According to GW (G0W0 from r2SCAN), substitutional Cd on the Zn site (Cd_Zn) in Cu2ZnSiSTe3 [Cm, No. 8] (1 in 4) has a calculated width of the largest electronic gap close to E_F of 0.811 eV and a calculated energy of the lowest unoccupied state relative to the highest occupied state of 0.811 eV.
At the HISS level, the (010) surface of CaP4 [P21/c] (10.3 Å film) shows a calculated electronic band gap of 1.63 eV.